DFT results

TaWRu3Co3 in P4mm, No. 99, +0.75% biaxial strain in the (001) plane by revTPSS => average volume per atom 13 Å3/atom
ZrTiSn2S8, sheet by HSE => calculated electronic band gap 1.7 eV